DFT results

HSE06 predicts that the F–Ti complex (F_{O}–Ti_{Hf}) in ferroelectric orthorhombic HfO2 (charge -1, spin 1, on the O site with 3 Hf at a mean 2.10 Å, about C1 symmetry, nucleus: O with 3 Hf at 2.09 to 2.18 Å and 1 Ti at 2.23 Å, 2.23 Å from the atom with the most spin) (remark: the electron may be partly the host's own) has a ¹⁷O A-tensor eigenvalue of smallest magnitude of -0.60 MHz, a principal component of A(¹⁷O) with the second-largest magnitude of 1.09 MHz, a ¹⁷O principal hyperfine coupling constant (largest in magnitude) of 2.81 MHz and an A_iso^core(¹⁷O) of 0.55 MHz.

HSE06 predicts that Ni on Zr's site in monoclinic ZrO2 in P21/c (charge +1, spin 1/2, about C1 symmetry, nucleus: O with 3 Zr at 2.05 to 2.19 Å, 2.83 Å from the atom with the most spin) (remark: a lower, rearranged state exists) has a ¹⁷O A-tensor eigenvalue of smallest magnitude of -0.64 MHz, a principal component of A(¹⁷O) with the second-largest magnitude of -0.88 MHz, a ¹⁷O principal hyperfine coupling constant (largest in magnitude) of -15.6 MHz and an A_iso^core(¹⁷O) of 4.01 MHz.

HSE06 gives the Hf–O complex (Hf_{Al}–O_{i}) in sapphire (Al2O3) (charge 0, spin 1/2, about C1 symmetry, nucleus: O with 2 O at 1.88 to 2.12 Å, 2 Al at 1.89 to 1.91 Å and 1 Hf at 2.08 Å, part of the defect, 1.88 Å from the atom with the most spin) (remark: this charge is never the stable one) a ¹⁷O A-tensor eigenvalue of smallest magnitude of -45.0 MHz, a principal component of A(¹⁷O) with the second-largest magnitude of -45.9 MHz, a ¹⁷O principal hyperfine coupling constant (largest in magnitude) of -254 MHz and an A_iso^core(¹⁷O) of 57.7 MHz.